Compound & Space group & Functional & Result \\
\hline
Ni9CuO10 & #2 & spin-polarised G₀W₀@HSE06 & energy of the lowest unoccupied d state relative to the CBM (G0W0 on HSE06) 0.00 eV \\
ScOsO4 & P-421m & r2SCAN meta-GGA & density 7.26 g/cc; energy above the lowest-energy combination of other phases 7 meV per atom; energy of cohesion 6.18 eV atom⁻¹ \\